DFT results

Task: estimate the r²SCAN+rVV10 result for a surface W atom (bonded to 10 W, and to 2 C of the adsorbate; 0.1 Å above the adsorbate-free surface's top heavy atom; one of 2 alike) beside intact adsorbed PhSH on W(110) (clean surface) (at a coverage of 0.88/nm²) (remark: at best metastable, as a reacted form is lower).
Answer: shortest bond length W-W 2.75 Å, longest bond length W-W 3.17 Å, shortest bond length W-C (to the adsorbate) 2.27 Å and longest bond length W-C (to the adsorbate) 2.57 Å